DFT results

According to rev-vdW-DF2, AlHF2 adsorbed on the Al-terminated RuAl(100) surface has a shortest Al–Ru bond length between adsorbate and surface of 2.58 angstrom, a shortest Al_ads–Al_surf distance of 2.69 angstrom, a shortest F–Al bond length between adsorbate and surface of 1.88 angstrom, a r(Al–F) within the adsorbate of 1.84 angstrom and a r(Al–H) within the adsorbate of 1.60 angstrom.
At the rev-vdW-DF2 level, Al(hfac) adsorbed on Ru(0001) (hfac: hexafluoroacetylacetonate) shows a shortest Al–Ru bond length between adsorbate and surface of 2.49 angstrom, a shortest O–Ru bond length between adsorbate and surface of 2.15 angstrom, a shortest C–Ru bond length between adsorbate and surface of 2.17 angstrom, a max. Al-O bond length (adsorbate) of 1.84 angstrom, a max. O-C bond length (adsorbate) of 1.43 angstrom and a largest C-C bond length inside the adsorbate of 1.52 angstrom.